Calculated properties

Si dangling bond back-bonded to two Si and one O near the HfO₂/Si(001) interface, 0.6 Å into the Si from interface 2, the lower (001) face of Si against HfO2, total charge 0, reaction: Si• + HCl → Si-Cl + H
functional: r2SCAN+rVV10
remark: one path at one site in one model; the released atom ends up bonded, not free; not checked against measurements
final-state energy on the reaction path, measured from the unreacted neutral dangling bond and isolated HCl: -0.63 eV